Computed values

When the reaction O-H* + GeBr4 → O-GeBr3* + HBr (first ligand exchange) on hydroxylated α-Al2O3(0001), with 15.3 bridging OH per nm² (1.37 nm² cell) is calculated with HSE06-D3(BJ)//r2SCAN+rVV10 (remark: r2SCAN+rVV10 missed its lab check on barriers; a lower path may exist; the saddle covers only part of the step), the activation barrier (from the adsorbed state) is 0.70 eV, the transition-state energy (relative to the separated reactants) is -0.05 eV and the overall barrier (largest rise from any state to a later one, desorption included) is 0.87 eV. When an O atom (bonded to 1 In and 2 Ga at 1.82 to 2.22 Å) in amorphous In-Ga-O with In:Ga = 1:1 (defect-free, melt-quenched sample 6) is calculated with LAK on r2SCAN geometries (remark: such values missed their lab check; a learned potential made the glass), the quadrupole coupling C_Q of ¹⁷O is 4.45 MHz. When one impact of a neutral 50 eV Ar atom on α-cristobalite SiO2(101) with 4.9 single silanols per nm² (incident along the normal, on a line that passes 0.60 Å from H 0.1 Å above the top and 1.31 Å from O 0.3 Å below the top, slab at 0 K) is calculated with RPBE on r2SCAN geometries (remark: not checked against measurements; a longer run might end differently; the slab is thin for this impact; one trajectory, not a mean), the lasting energy change (of the relaxed slab holding the Ar and whatever left it, at rest, over the untouched slab and the free projectile) is 7.42 eV. When the (N_i + Zr_Hf) complex in monoclinic hafnium oxide (charge 0, spin 1/2, about C1 symmetry, nucleus: Hf with 7 O at 2.07 to 2.29 Å and 1 N at 2.21 Å, 2.21 Å from the atom with the most spin) is calculated with PBEsol on HSE06 geometries (remark: this charge is never the stable one; the isotropic part lacks core polarization), the isotropic ¹⁷⁷Hf hyperfine coupling a is -10.4 MHz and the axial ¹⁷⁷Hf hyperfine coupling b (A∥ = a + 2b) is -0.20 MHz. When Hf on Ge's site next to N on O's site in α-quartz GeO2 (space group P3121) (in its lowest form at each charge) is calculated with DD-r2SCAN (remark: the pair may not be bound; the supercell may bias an open shell's anisotropy; not checked against measurements), the lowest principal value of the elastic dipole (positive if it expands the crystal) (charge 0) is 1.6 eV, the middle principal value of the elastic dipole (positive if it expands the crystal) (charge 0) is 4.2 eV and the highest principal value of the elastic dipole (positive if it expands the crystal) (charge 0) is 8.1 eV. When an O atom (bonded to 3 Ga; 2.57 Å from the defect) at an O vacancy holding one H (charge +1; as H on metal; the missing O was bonded to 2 Ga and 1 Zn; nearest metals Ga at 1.7 Å, Ga at 1.7 Å, Zn at 2.6 Å, Ga at 3.5 Å and Zn at 3.5 Å) in amorphous oxide with a metal composition of In:Ga:Zn = 2:3:1 is calculated with HSE06 on r2SCAN geometries (remark: such values missed their lab check; a learned potential made the glass; includes a lasting rearrangement of the glass), the quadrupole coupling C_Q of ¹⁷O is 5.95 MHz. When HCOOH(ads) → CHOH(ads) + O(ads) on Ir(211) at a CH2CHCH2 precoverage of 1.8 nm⁻² (lateral cell area: 1.09 nm²) is calculated with RPBE//rev-vdW-DF2, the activation barrier from the adsorbed reactant is 0.81 eV, the reverse activation barrier from the separately adsorbed products is 1.34 eV and the energy of the transition state less that on the clean surface, both relative to the gas is 0.20 eV. When C on Ge's site next to interstitial O in diamond-cubic Ge (space group Fd-3m) (at the measured lattice, charge 0, Cs symmetry, local vibrational mode: the highest of 5, an asymmetric Ge-O-Ge stretch) is calculated with PBEsol, the harmonic wavenumber (64-site cell, one k-point) is 828 cm-1.